tetragonal scheelite BiVO4 [I41/a], S substituting for O, 6.25% S by GW (G0W0 from PBE) => calculated widest gap near the Fermi level 3.330 eV, calculated gap between filled and empty levels 3.330 eV
NaLiZnSe2 [No. 12] by DFT-r2SCAN => calculated smallest direct gap 2.362 eV
TaNbO5 [No. 10], sulfur-for-oxygen substitution (SO) (site 4 of 6), sublattice concentration 1/20 by MS1 => calculated widest gap near the Fermi level 1.776 eV, calculated gap between filled and empty levels 1.776 eV
Sc4IrCu2Zn [R-3m], (10-10) surface, 5.3 Å film by DFT-HSE06 => density of states within about 0.2 eV of the Fermi level 0.609 states/eV per atom
Rh2NiGe [No. 225] by DFT-HSE06 (remark: doubtful: the cells may be in different spin or electronic states, so their differences needn't come from the stated change) => density of states within about 0.2 eV of the Fermi level 0.838 states/eV per atom, spin polarisation near the Fermi level -85.08 %, largest spin moment on one atom 1.111 μB
D019 MoIr3, silver-for-iridium substitution (AgIr), sublattice concentration 1/18 by PET-MAD-S 1.6 (machine-learned potential) => substitution energy 2.14 eV
CoSb2-type iridium pernitride by DFT-HSE06 (remark: doubtful: it includes the strain energy of another functional's geometry) => formation energy 0.34 eV/atom
Ag8Cu [No. 148], (0001) face, 13.8 Å thick film by DFT-HSE06 => density of states within about 0.2 eV of the Fermi level 0.279 states/eV per atom
RhPdBi4 [P4/mmm], (101) surface, 3.9 Å film by DFT (LDA) => work function 4.32 eV
V4O3F5 [No. 44] by DFT-PBEsol => largest spin moment on one atom 1.914 μB
delafossite silver gallium oxide [No. 166], antimony-for-gallium substitution (SbGa), sublattice concentration 1/7 by vdW-DF-cx => calculated gap between filled and empty levels 0.000 eV
CsPb2F5 [No. 139], (100) face, 11.8 Å thick film by DFT-PBEsol (remark: doubtful: the cell's symmetry or starting geometry may have kept it from a lower structure) => ionization potential 5.01 eV
ordered Sn0.25Si0.75 [No. 156], neutral native silicon interstitial (Si_i), 48-atom simulation cell by BEEF-vdW => density of states within about 0.4 eV of the Fermi level 0.111 states/eV per atom
ZrNi4Ag [No. 216], neutral antisite silver on the nickel sublattice (AgNi), 24-atom simulation cell by r²SCAN+rVV10 => density of states within about 0.4 eV of the Fermi level 0.630 states/eV per atom
FeRhNi2 [No. 123] by r²SCAN-L => density of states within about 0.4 eV of the Fermi level 0.778 states/eV per atom, spin polarisation near the Fermi level -22.15 %, largest spin moment on one atom 2.966 μB
FePt2Ni8 [C2/m], (100) surface, 6.2 Å film by DFT-r2SCAN => work function 4.87 eV
IrRh2, slab model of the (001) surface, around 11 angstroms thick, outermost iridium swapped out for copper by DFT-PBEsol => mean distance to the nearest neighbour 2.627 Å, height between the outermost atoms 9.247 Å, distance from a replaced site to the nearest atom of the rest of the film 2.604 Å
Ba2LaTaO6 [No. 12], scandium-for-tantalum substitution (ScTa), sublattice concentration 1/4 by B1WC => calculated widest gap near the Fermi level 4.031 eV, net spin moment of the cell 2 μB, largest spin moment on one atom 0.274 μB
LuH2O2Cl [No. 11], (010) face, 6.9 Å thick film by HSE12 => calculated band gap 6.39 eV
LaNi2Zn5 [No. 71], (010) face, 3.6 Å thick film by mBEEF => work function 3.74 eV
KMo3Te3 [P63/m] by DFT-r2SCAN => elastic constant C44 17.60 GPa, Poisson's ratio (Hill average) 0.245, longitudinal speed of sound in a polycrystal 2.996 km/s, transverse speed of sound in a polycrystal 1.740 km/s, elastic Debye temperature 190.7 K
Ti4VPd3 [No. 123], neutral palladium vacancy (Vac_Pd) (site 2 of 2), 32-atom simulation cell by DFT-PBEsol => mean outward shift of the defect site's first shell of neighbours -0.033 Å, largest shift of a host atom 0.120 Å
Sc4AgCu2Ga [No. 166] by PET-MAD-S 1.6 (machine-learned potential) (remark: without LO-TO splitting) => highest zone-center phonon 226 cm-1
ordered SnS0.5Se1.5 [No. 166], 2D sheet, thickness 1 layer by HSEsol => calculated smallest direct gap 1.520 eV